Computed values

DFT (r2SCAN) predicts that GeSc₅Te₄ [I4/m] has a rms displacement at 298 K (Sc, c) of 0.105 Å, a rms displacement at 298 K (Sc, perpendicular to c) of 0.104 Å, a rms displacement at 298 K (Ge, c) of 0.095 Å, a rms displacement at 298 K (Ge, perpendicular to c) of 0.093 Å, a rms displacement at 298 K (Te, c) of 0.086 Å and a rms displacement at 298 K (Te, perpendicular to c) of 0.092 Å.